Simulation summary

an extra Na atom in organosilicate glass (SiCOH) with two methyl groups to three Si, charge +1, Fermi level at mid-gap, mean over cells' lowest sites by DD-PBE0 on r2SCAN geometries (remark: not checked against measurements; the glass is a bond-switching model) => dissolution energy with respect to a free Na atom -2.92 eV
gaseous SnH(NH2), name: amidohydridotin by binary-encounter-Bethe (BEB) theory on Hartree-Fock orbitals with an ωB97M-V threshold (remark: not checked against measurements) => total electron ionization (EI) cross-section maximum 7.46 Å², electron energy at the peak of the ionisation cross section 58 eV
tetragonal rutile stannic oxide, titanium atom occupying a tin lattice site, charge +1, spin 1/2, about C2v symmetry, nucleus: O with 1 Ti at 1.97 Å and 2 Sn at 2.09 Å, 2.79 Å from the atom with the most spin, mean of 4 alike by r2SCAN on HSE06 geometries => quadrupolar coupling constant χ of oxygen-17 3.96 MHz, integrated spin magnetization in the atom's Voronoi volume 0.037 electrons
In-doped 4H-SiC (P6₃mc, 1.0×10²¹ cm⁻³, 2.08% of C sites substituted), periodic array of neutral dopants, site beside 4 Si (hexagonal), at the undoped r2SCAN lattice, site symmetry 3m, no spin-orbit coupling by LAK on r2SCAN geometries (remark: not checked against measurements; another form is close in energy, and other methods may prefer it) => cell volume times rms matrix element of the dopant potential between valence states separated by 0.68 Å⁻¹ and lying 0.26 eV from the band edge 43 eV Å³
ZB gallium(III) arsenide, copper atom occupying a gallium lattice site by r²SCAN (remark: this charge state isn't settled) => d_min(Cu–As), q = 0 2.34 Å, off-center displacement of Cu (charge state 0) 0.01 Å
amorphous InGaZnO_x (In/Ga/Zn molar ratio 3/2/1), In atom (bonded to 4 O at 2.06 to 2.10 Å), defect-free, quenched sample 2 by r²SCAN (remark: such values missed their lab check, which had only other elements; a learned potential made the glass) => C_Q (e²qQ/h) of ¹¹⁵In 241 MHz, asymmetry parameter of the nuclear quadrupole interaction 0.64
reaction 39 NiSi(s) + Ni(iPr-dad)2(g) → 20 Ni2Si(s) + Si3N4(s) + 16 SiC(s) + 16 H2(g), iPr-dad: 1,4-diisopropyl-1,4-diazabutadiene by optB88-vdW//rev-vdW-DF2 (remark: this method missed its lab check, putting depositions too far uphill) => ZPE-uncorrected reaction energy (electronic energies only) -8.48 eV, Gibbs reaction energy at 200 °C, all gases at 1 bar each -19.70 eV, Gibbs reaction energy at 300 °C, all gases at 1 bar each -21.35 eV, Gibbs reaction energy at 400 °C, all gases at 1 bar each -22.97 eV
bare Ru(0001), reaction Ru(C6H6)(chd) → Ru(chd)* + C6H6* (Ru(C6H6)(chd) = (benzene)(1,3-cyclohexadiene)ruthenium) at a full inhibitor layer of bis(dimethylamino)dimethylsilane (bound by SiMe2(NMe2)2 → SiC6H17N2* + ½ H2; 1.9 per nm²), 1.57 nm² cell, gas at 10 Pa by transition-state theory on optB88-vdW//r2SCAN+rVV10 (remark: not checked against measurements; a higher saddle may lie on the way; an unconfirmed saddle; the inhibitors move aside, over an unknown barrier; the product can fall back, so it assumes a further step that takes 1 s; with estimated vibrations) => log10 of the net turnover frequency in s⁻¹ at 150 °C, neglecting competing reactions -6.4, log10 of the net turnover frequency in s⁻¹ at 250 °C, neglecting competing reactions -6.2, log10 of the net turnover frequency in s⁻¹ at 350 °C, neglecting competing reactions -7.4
O at an interstitial site in a-InGaZnO4, at a site where it rests at charge 0 as a peroxide ion, with O bonded to Ga at 2.00 Å, Zn at 2.28 Å, and O bonded to Ga at 1.93 Å, Zn at 2.14 Å, In at 2.43 Å by HSE06 (remark: a learned potential made the glass; not checked against measurements, and a related check on crystals missed; a single hole may be bound too weakly; one site in one model; a lower form of another sort isn't counted) => (0/-1) charge transition level below the CBM 0.15 eV, (0/-1) charge transition level above the VBM 2.20 eV
CaAl2 (Fd-3m), calcium self-interstitial by r²SCAN (remark: not checked against measurements; its lowest form is Ca on Al's site plus Al interstitial) => effective formation energy at 300 °C and exact stoichiometry 4.36 eV, complex binding energy for Ca on Al's site and Al interstitial (positive means attraction) 0.66 eV
w-Al0.67Sc0.33N(0001) capacitor (Pt(111) electrodes, shorted, V = 0), 8 cation planes thick, ordered alloy with zigzag chains of the rarer cation, fcc Pt strained to fit the film, abrupt single-domain model, with Si in place of all the outermost cations at its top interface, polarized toward the top interface, planes counted from the interface that the polarization points away from by r2SCAN+rVV10 (remark: not checked against measurements; an electrode reconstructed) => N(E_F) in cation plane 7 0.0042 per eV per cation, N(E_F) in cation plane 8 0.031 per eV per cation
amorphous SiO2 film surface with an areal OH density of 4.1/nm², bis(cyclopentadienyl)cobalt adsorbed on a full inhibitor layer of acetic acid (bound by AcOH + OH* → C2H3O2* + H2O; 3.4 per nm²), less one molecule per cell,, 1.45 nm² cell by HSE06-D3(BJ)//r2SCAN+rVV10 (remark: not checked against measurements; one patch of a glass that a learned potential made; the slab has a lower form) => ΔE_ads for the molecularly adsorbed state (negative = stable) -0.67 eV
N dopant at the O site of amorphous In-Ga-O with cation ratio In:Ga = 1:1, at an O site originally bonded to Ga at 1.84 Å, Ga at 1.86 Å, In at 2.08 Å, Fermi level at the conduction band minimum, against ½N2 and ½O2 by r²SCAN (remark: a learned potential made the glass; not checked against measurements, and a related check on crystals missed; one site in one model) => formation energy in charge state +1 4.92 eV, formation energy in charge state -1 4.38 eV
gaseous IrF2(NH2)⁺, doublet, cation of: amidodifluoroiridium by ωB97M-V//ωB97X-D3(BJ) => relative electronic energy of the quartet state (doublet = 0) 0.58 eV
amorphous Si3N4 with 4.3 NH2 and 4.3 NH per nm², (cyclopentadienyl)tris(dimethylamido)hafnium adsorbed on a full inhibitor layer of CF3COOH (bound by CF3COOH + NH2* → C2O2F3* + NH3; 3.4 per nm²), less one molecule per cell,, 1.16 nm² cell by optB88-vdW//r2SCAN+rVV10 (remark: not checked against measurements; one patch of a glass that a learned potential made; the slab has a lower form) => ΔE_ads for the molecularly adsorbed state (negative = stable) -1.31 eV
fragmentation of surface-bound SiH3N(C(CH3)(NCH3))(CH3) into SiH3 and N,N'-dimethylacetamidinate (Me-amd) adsorbates on δ-Ni2Si(100) with nickel termination (lattice constants b < a < c), Me-amd: N,N'-dimethylacetamidinate by harmonic transition-state theory on RPBE//rev-vdW-DF2 (remark: it probably has a faster way to split; only an estimate, as no saddle converged) => log10 of the forward rate constant in s⁻¹ at 200 °C 3.7, log10 of the forward rate constant in s⁻¹ at 300 °C 5.3, log10 of the forward rate constant in s⁻¹ at 400 °C 6.4, log10 of the site-normalized backward rate constant in s⁻¹ at unit coverages, 300 °C 3.2, log10 of the reaction probability per gas-surface collision at 300 °C -1.9
surface-bound CH2CO on silicon-terminated CoSi2(111) by RPBE//rev-vdW-DF2 (remark: the same calculation in rev-vdW-DF2 missed its lab check) => surface binding energy of the adsorbate, E_b (negative if bound) -0.92 eV, ΔE_f (vs. CH4(g), H2O(g), H2(g)) 3.03 eV
aqueous conversion of [TiO(H3PO4)(H2O)4]²⁺ (distorted octahedral, singlet, ligand bound by 1 phosphoryl O, protonated at phosphoryl O ×3) to [TiO(H3PO4)(H2O)5]²⁺ (pentagonal bipyramidal, singlet, ligand bound by 1 phosphoryl O, protonated at phosphoryl O ×3), balanced by liquid water; ligand, in any protonation state: phosphate by ωB97M-V/SMD//B3LYP-D4 with no outer waters (remark: not checked against measurements) => standard Gibbs energy change at 25 °C 23.5 kJ/mol
bare monoclinic HfO2(-111), C atom (in C5HF6O2; bonded to O and 2 C; one of 2 alike) of reacted hexafluoroacetylacetone (enol) (split into C5HF6O2 (on Hf) and H (on O)), coverage 0.76 per nm² by HSE06 ΔSCF on r2SCAN+rVV10 geometries (remark: not checked against measurements; other products may be lower; less sure, as electrons probably drifted into a level that the hole pulls down) => C 1s binding energy shift relative to C bonded to O and 2 C in gas-phase Hhfac (heavy-atom neighbors at 1.23, 1.43 and 1.54 Å) -1.49 eV
single Zn atom inserted into an amorphous SiCN:H network with 21 at.% H, mean over cells' lowest sites by r2SCAN+rVV10 on r2SCAN geometries (remark: not checked against measurements; the glass is a bond-switching model; the guest binds to a flaw of the glass in some cells) => (+2/0) charge transition level above the VBM 0.55 eV
gas-phase reaction GeH2(PMe3) → GeH2 + PMe3 by PBE0-D3(BJ) (remark: not checked against measurements) => enthalpy of bond dissociation at 298 K 159.0 kJ/mol, entropy of reaction, ΔS_rxn (T = 298 K, P = 1 bar) 140 J/(mol K)
clean Si(001)-(2×1), reaction SiH4(g) → SiH3* + H* (dissociative adsorption) at neighbouring atoms of two dimers in one row (bare Si and bare Si), 2.36 nm² cell by rev-vdW-DF2//r2SCAN+rVV10 (remark: not checked against measurements; a state with two lone dangling bonds may have a lower, spin-polarized form) => reaction energy relative to the separated reactants -1.73 eV
Al3Cu2 (P-3m1), 0.2 at.% excess Cu by PBEsol + transition-state theory with r2SCAN vibrations (remark: the same calculation in r2SCAN missed its lab check on diffusion in compounds; a lower path may exist) => Arrhenius activation energy of the c-axis mass-transport diffusion coefficient of Cu (not the tracer coefficient) at 300 °C 1.39 eV, log₁₀(D_c / cm² s⁻¹) for net Cu transport at 100 °C (non-tracer) -20.5, log₁₀(D_c / cm² s⁻¹) for net Cu transport at 300 °C (non-tracer) -13.8, log₁₀(D_c / cm² s⁻¹) for net Cu transport at 400 °C (non-tracer) -12.0
amorphous In-Ga-Zn oxide (In:Ga:Zn = 3:1:2), O atom (bonded to 3 In and 1 Ga; 3.15 Å from the defect) at interstitial H (charge +1; as a hydroxyl; nearest metals In at 2.6 Å, In at 2.7 Å, In at 2.8 Å, Ga at 2.8 Å and In at 2.9 Å) by LAK on r2SCAN geometries (remark: such values missed their lab check; a learned potential made the glass) => electric quadrupole coupling constant C_Q of the O-17 nucleus 2.94 MHz
gas-phase dissociative ionization e⁻ + SiMe2(NMe2)2 → SiMe(NMe2)2⁺ + CH3 + 2 e⁻ by PBE0-D3(BJ)//ωB97X-D3(BJ) (remark: not checked against measurements) => 0 K thermochemical threshold energy 8.96 eV
gallium zinc oxide (amorphous, 1 Ga per 5 Zn), O atom (neighbours Zn at 1.83 Å (which has 3 O), Zn at 1.93 Å (4 O), Zn at 1.94 Å (4 O); 3.13 Å from the defect) at an O vacancy (charge +1; the missing O was bonded to 1 Ga and 3 Zn; nearest metals Ga at 1.7 Å, Zn at 1.9 Å, Zn at 2.5 Å, Zn at 2.7 Å and Ga at 3.2 Å) by r²SCAN (remark: a learned potential made the glass; this form is never the stable one in HSE06) => s-projected atomic spin population (PAW sphere) 0.005 electrons, on-site p spin magnetisation within the PAW radius 0.077 electrons
peroxide O-O bond arising from self-trapping of holes (net charge +2) in amorphous In-Ga-Zn-O with [In]:[Ga]:[Zn] = 2:1:1, on atoms within a few Å of an O site at the top of the valence band, originally bonded to Ga at 1.94 Å, Zn at 1.95 Å, In at 2.06 Å by HISS (remark: a learned potential made the glass; not checked against measurements, and a related check on crystals missed; a single hole may be bound too weakly; one site in one model) => effective U of the defect -0.88 eV
SrTiO3 perovskite, (111) film at +0.5% biaxial strain, space group Cc, pseudocubic axes a ≤ b ≤ c by LDA (remark: the same calculation in r2SCAN+rVV10 missed its lab check; functionals disagree on how polar it is; the cell is polar, so this may be a frozen ferroelectric's response; r2SCAN+rVV10 missed a lab check of how strain shifts anatase's soft mode; omits the quantum motion that keeps real SrTiO3 non-polar) => frequency of the soft mode polarized along a 28 cm⁻¹, soft-mode frequency ω_s in the b direction 28 cm⁻¹, soft-mode frequency (E ∥ c) 28 cm⁻¹, soft-mode fraction of the ionic dielectric tensor component ε_ion,aa 0.16, soft-mode dielectric strength normalised to the sum over all polar phonons (E ∥ b) 0.11, fraction of the c-axis ionic permittivity due to the soft mode 0.11
InGaZnO4 in the R3m structure with 11.1% W occupancy of the Zn positions (dopant density 1.4×10²¹ cm⁻³), crystal with Ga and Zn in separate layers, periodic array of neutral dopants, at the undoped r2SCAN lattice, site symmetry m, no spin-orbit coupling by r²SCAN (remark: not checked against measurements) => E_V(doped) − E_V(undoped) with the host cores aligned -0.210 eV, remaining spectral weight at the top of the valence band 60 %, W contribution to the valence band maximum 0.3 %, exchange splitting of the valence band maximum (minority minus majority spin) 0.005 eV, doping-induced conduction band edge shift (aligned at the host cores) -0.083 eV, band-unfolding weight of the CBM state 99 %
excess hydrogen atom in a-TiSi, in one cell, at the most stable site, with nearby atoms Ti 1.86, Ti 1.86, Ti 1.90, Ti 1.91 Å away, without zero-point energy by PBEsol on rescaled r2SCAN geometries (remark: not checked against measurements; a learned potential made the glass) => energy of solution per solute atom at the most favorable site with respect to gas-phase H2 -0.62 eV
gallium zinc oxide (amorphous, 5 Ga per 1 Zn), O atom (bonded to 3 Ga; 2.58 Å from the defect) at an O vacancy (charge 0; the missing O was bonded to 2 Ga and 1 Zn; nearest metals Ga at 1.6 Å, Ga at 1.8 Å, Zn at 2.5 Å, Ga at 3.0 Å and Ga at 3.3 Å) by HSE06 on r2SCAN geometries (remark: such values missed their lab check; a learned potential made the glass) => electric quadrupole coupling constant C_Q of the O-17 nucleus 4.74 MHz
an isolated pair of neutral Se and Hf atoms, lowest electronic state found, relative to the separate atoms by scalar-relativistic LDA (remark: not checked against measurements; lacks spin-orbit coupling, which matters here) => interatomic potential at 1 Å 187.8 eV, interatomic potential at 1.1 Å 118.4 eV, interatomic potential at 1.2 Å 75.28 eV, interatomic potential at 1.3 Å 48.26 eV, interatomic potential at 1.4 Å 29.85 eV, interatomic potential at 1.5 Å 16.91 eV